According to r²SCAN0, C6H18Cr2N12 (R-3) (+1.6% uniaxial strain along [1-100], other dimensions held) has a calculated bandgap energy of 6.10 eV.
At the MGGAC level, tetragonal magnesium dicarbide (P4$_{2}$/mnm, no. 136) (biaxially strained by -0.8% in the (001) plane) shows a median photon energy of the optical transitions of 7.576 eV.